Task: estimate the PET-OMat result for U4BeSi3 [Pmm2] (temperature: 1200).
Answer: difference between the highest and lowest coefficients of linear thermal expansion along the lattice axes over 300–1200 K, from molecular dynamics with a universal machine-learning interatomic potential 33.7 10⁻⁶/K